First-principles data

Within r²SCAN+D3(BJ), BiBr3 (space group P21/c) (+1% uniaxial strain along [010]) (remark: doubtful) is found to have a hole effective mass (harmonic mean over directions) of 2.469 mₑ. Within r²SCAN+D3(BJ), orthorhombic C4H5NO3 (space group P212121) (at p = 4 GPa) (remark: doubtful) is found to have a hole effective mass (harmonic mean over directions) of 6.570 mₑ. orthorhombic C2H6Br5SeTa (space group Cmc21) ((100) biaxial strain, ε = +0.8%) was studied in r²SCAN+rVV10, where its hole effective mass (harmonic mean over directions) equals 2.544 mₑ, its total energy per atom referenced to zero strain equals 0.159 meV atom⁻¹ and its direction-averaged in-plane stress σ_ip (positive for tension) equals 0.166 GPa. cubic NaSrHgBi (space group F-43m) ((001) biaxial strain, ε = -4.5%) was studied in r²SCAN (remark: doubtful), where its hole effective mass (harmonic mean over directions) equals 0.157 mₑ. trigonal PbCd3SSe3 (space group P3m1) was studied in MS0, where its hole effective mass (harmonic mean over directions) equals 0.812 mₑ. monoclinic BaHfSb2O8 (space group C2/m) (at the lattice parameters of BaHfAs2O8) was studied in mBEEF (remark: doubtful), where its hole effective mass (harmonic mean over directions) equals 2.716 mₑ. Within PBEsol, NaBiTi2O6 (space group Cmm2) (on the lattice of NaBiSn2O6) is found to have a hole effective mass (harmonic mean over directions) of 1.743 mₑ. Within SCAN, rhombohedral B5PAs4 (space group R3m) is found to have a hole effective mass (harmonic mean over directions) of 0.242 mₑ.